{"formula": "Pt3PdIn2", "sg": "P4/mmm", "xc": "PBEsol", "mean atomic volume [Å^3/atom]": 16.4}